InGaZnO4 with an amorphous structure, O atom (neighbours Ga at 1.85 Å (which has 3 O), Ga at 1.89 Å (4 O), In at 2.16 Å (5 O); 3.09 Å from the defect) at an O vacancy (charge +1; the missing O was bonded to 1 In, 1 Ga and 2 Zn; nearest metals Ga at 1.9 Å, Zn at 2.2 Å, Zn at 2.3 Å, In at 2.4 Å and Zn at 3.3 Å)
functional: HSE06 on r2SCAN geometries
remark: a learned potential made the glass; it may ionize in a larger cell; this form is never the stable one in HSE06
s-orbital spin population in the atom's PAW sphere: 0.007 electrons
p-projected spin density integrated over the atomic PAW sphere: 0.042 electrons